[DFT-PBE] Ba2CuS3 (space group P-6, No. 174): DOS within ~0.2 eV of E_F = 0.664 states/eV per atom, degree of spin polarisation around E_F = -39.63 %, highest spin magnetic moment among all atomic sites = 0.328 μB
[DFT-PBE] Pt6Ge2Si (space group P-62m, No. 189), [1-100] axis strained uniaxially by +1%: DOS within ~0.2 eV of E_F = 0.223 states/eV per atom, strain energy per atom = 0.409 meV atom⁻¹, uniaxial tensile stress (negative in compression) = 0.835 GPa
[DFT (LDA)] PdCoB2 (space group Pmn2_1, No. 31), in the FeCoB2 lattice: DOS within ~0.2 eV of E_F = 0.550 states/eV per atom
[GFN1-xTB (tight binding)] Ge5Si2C3 (space group R3m, No. 160), under +2.4% shear between [0001] and [11-20]: DOS within ~0.2 eV of E_F = 0.102 states/eV per atom, strain energy per atom = -2.479 meV atom⁻¹, shear component of the stress tensor = -0.144 GPa
[DFT-r2SCAN] Ni3Pd (space group Fm-3m, No. 225), 7.5 GPa: DOS within ~0.2 eV of E_F = 1.006 states/eV per atom, average Fermi velocity = 3.668 10⁵ m/s, degree of spin polarisation around E_F = -71.05 %, highest spin magnetic moment among all atomic sites = 0.791 μB
[revPBE+D3(BJ)] In2NSb (space group R-3m, No. 166): DOS within ~0.2 eV of E_F = 0.430 states/eV per atom, average Fermi velocity = 6.926 10⁵ m/s
[DFT-PBEsol] TaOTe (space group Pmn2_1, No. 31), 2.5 GPa: DOS within ~0.2 eV of E_F = 0.590 states/eV per atom
[DFT-r2SCAN] WC-type niobium(III) nitride: DOS within ~0.2 eV of E_F = 0.084 states/eV per atom
[DFT-PBEsol] ordered Ta0.5Nb0.5As0.5P0.5 (space group Imm2, No. 44): DOS within ~0.2 eV of E_F = 0.144 states/eV per atom
[DFT-PBE] In2NP (space group P-6m2, No. 187) (remark: doubtful): DOS within ~0.2 eV of E_F = 0.185 states/eV per atom
[DFT (LDA)] ordered Sn0.5Ge0.5 (space group P6_3/mmc, No. 194), 6 GPa: DOS within ~0.2 eV of E_F = 0.463 states/eV per atom, average Fermi velocity = 11.61 10⁵ m/s, relative enthalpy ΔH vs. the Pmma polymorph = -72.92 meV atom⁻¹
[DFT-PBEsol] NbAlN2 (space group P3m1, No. 156), 12 GPa: DOS within ~0.2 eV of E_F = 0.446 states/eV per atom, average Fermi velocity = 3.151 10⁵ m/s
[WC] ordered Si0.5Sn0.5 (space group P3m1, No. 156): DOS within ~0.2 eV of E_F = 0.178 states/eV per atom
[DFT (LDA)] Ni2Sn (space group P6_3/mmc, No. 194), 10 GPa: DOS within ~0.2 eV of E_F = 0.573 states/eV per atom
[DFT-PBEsol] dipalladium silicide (Pd2Si) (space group Fm-3m, No. 225), +1% equibiaxial strain in (001): DOS within ~0.2 eV of E_F = 0.484 states/eV per atom, average Fermi velocity = 6.410 10⁵ m/s, strain energy per atom = -1.658 meV atom⁻¹, average in-plane normal stress (+ tensile, − compressive) = 0.155 GPa
[RPBE] TaW (space group Cmmm, No. 65): DOS within ~0.2 eV of E_F = 0.720 states/eV per atom, average Fermi velocity = 6.543 10⁵ m/s
[DFT (LDA)] RbC8 (space group P6/mmm), +2% uniaxial strain along [0001], other dimensions held: DOS within ~0.2 eV of E_F = 0.237 states/eV per atom, strain energy per atom = 0.577 meV atom⁻¹, uniaxial tensile stress (negative in compression) = 0.913 GPa
[WC] iron dibromide (FeBr2), freestanding sheet: DOS within ~0.2 eV of E_F = 0.867 states/eV per atom, degree of spin polarisation around E_F = -100 %, mean 2D Young's modulus = 39.36 N/m, highest spin magnetic moment among all atomic sites = 3.542 μB
[vdW-DF] SiPb (space group P63mc): DOS within ~0.2 eV of E_F = 0.083 states/eV per atom
[revTPSS] FeCo2Pt (space group P2/m, No. 10), under +1.12% shear between [010] and [100]: DOS within ~0.2 eV of E_F = 0.838 states/eV per atom, average Fermi velocity = 3.145 10⁵ m/s, degree of spin polarisation around E_F = -61.70 %, highest spin magnetic moment among all atomic sites = 2.742 μB
[rev-vdW-DF2] Ru4SbP (space group P4mm): DOS within ~0.2 eV of E_F = 0.939 states/eV per atom
[revTPSS] Cu3CoN (space group R3m, No. 160): DOS within ~0.2 eV of E_F = 0.685 states/eV per atom, degree of spin polarisation around E_F = -21.40 %, highest spin magnetic moment among all atomic sites = 0.685 μB
[WC] RuNbN (space group P3m1): DOS within ~0.2 eV of E_F = 0.681 states/eV per atom, average Fermi velocity = 4.260 10⁵ m/s
[DFT-r2SCAN] TaSi (space group P6_3/mmc, No. 194): DOS within ~0.2 eV of E_F = 0.779 states/eV per atom